## Ag1 Ga3 Sr2 [P-6m2]
DFT-LDA results
formation enthalpy: -0.44 eV/atom

## Si4GeSn3 [R3m], -1% biaxial strain in the (0001) plane
HSE06 hybrid DFT results
mean atomic volume: 25.2 A^3/atom

## In1 N6 Sc4 Y1 [Pmmm]
PET-OMAD-S+D3(BJ) (machine-learned potential) results
remark: without LO-TO splitting
ω_max(Γ): 658 cm⁻¹

## F6 Pb1 Sr1 [R-3], +6.75% [1-100]/[11-20] shear strain
r2SCAN meta-GGA results
remark: doubtful: two programs disagree under PBEsol
stress in shear: 0.512 GPa

## Cu2 Ga2 Sc1 Y1 [P-3m1]
r2SCAN meta-GGA results
N(E) within ~0.2 eV of EF: 0.382 states/eV per atom
direction-averaged ωp: 4.038 eV
ωp (basal plane): 4.145 eV
c-axis Drude plasma frequency: 3.813 eV
mean ρ0 × λ over crystal directions: 18.07 10⁻¹⁶ Ω m²
in-plane ρλ product: 17.99 10⁻¹⁶ Ω m²

## Br2 Cl1 Si1 [C2/m], at a pressure of 1.5 GPa
MACE-MPA-0+D3(BJ) (machine-learned potential) results
remark: without LO-TO splitting
ω_max(Γ): 609 cm⁻¹

## Ga2 In1 N4 Y1 [P3m1]
DFT (PBEsol) results
elastic constant C13: 94.92 GPa
elastic constant C33: 263.3 GPa
elastic constant C44: 17.46 GPa
VRH Poisson's ratio: 0.372
vL (polycrystal): 5.730 km/s
vt (polycrystal): 2.584 km/s

## As2 In4 N1 P1 [R3m], uniaxial [1-100] strain of -2%
DFT (PBEsol) results
remark: without LO-TO splitting
ω_max(Γ): 495 cm⁻¹